BiGaIn (space group P21/m, #11)
functional: r2SCAN+rVV10
ratio of absorption cross-section to particle volume for a small sphere suspended in water at wavelengths of 400 to 700 nm: 6.3 μm²/μm³
ratio of absorption cross-section to particle volume for a small sphere suspended in water at wavelengths of 700 to 1350 nm: 2.2 μm²/μm³

Sn7Au2Ba3 (space group Cmmm, #65)
functional: DFT (r2SCAN)
ratio of absorption cross-section to particle volume for a small sphere suspended in water at wavelengths of 400 to 700 nm: 20 μm²/μm³
ratio of absorption cross-section to particle volume for a small sphere suspended in water at wavelengths of 700 to 1350 nm: 4.5 μm²/μm³

Ti8C4N (space group R-3m, #166)
functional: DFT (r2SCAN)
ratio of absorption cross-section to particle volume for a small sphere suspended in water at wavelengths of 400 to 700 nm: 15 μm²/μm³
ratio of absorption cross-section to particle volume for a small sphere suspended in water at wavelengths of 700 to 1350 nm: 6.0 μm²/μm³

Y3La (space group P-6m2, #187)
functional: DFT (r2SCAN)
ratio of absorption cross-section to particle volume for a small sphere suspended in water at wavelengths of 400 to 700 nm: 18 μm²/μm³
ratio of absorption cross-section to particle volume for a small sphere suspended in water at wavelengths of 700 to 1350 nm: 4.7 μm²/μm³

Ga5PdSr2 (space group Cmcm, #63)
functional: DFT (r2SCAN)
ratio of absorption cross-section to particle volume for a small sphere suspended in water at wavelengths of 400 to 700 nm: 16 μm²/μm³
ratio of absorption cross-section to particle volume for a small sphere suspended in water at wavelengths of 700 to 1350 nm: 4.3 μm²/μm³

AlIn4Mg3Ba2 (space group P-4m2, #115)
functional: DFT (r2SCAN)
ratio of absorption cross-section to particle volume for a small sphere suspended in water at wavelengths of 400 to 700 nm: 14 μm²/μm³
ratio of absorption cross-section to particle volume for a small sphere suspended in water at wavelengths of 700 to 1350 nm: 7.1 μm²/μm³

Rh2ZrIn (space group Fm-3m)
functional: DFT (r2SCAN)
ratio of absorption cross-section to particle volume for a small sphere suspended in water at wavelengths of 400 to 700 nm: 9.9 μm²/μm³
ratio of absorption cross-section to particle volume for a small sphere suspended in water at wavelengths of 700 to 1350 nm: 5.7 μm²/μm³

TlCuTeSe3 (space group Cmcm)
functional: r2SCAN+rVV10
ratio of absorption cross-section to particle volume for a small sphere suspended in water at wavelengths of 400 to 700 nm: 16 μm²/μm³
ratio of absorption cross-section to particle volume for a small sphere suspended in water at wavelengths of 700 to 1350 nm: 3.9 μm²/μm³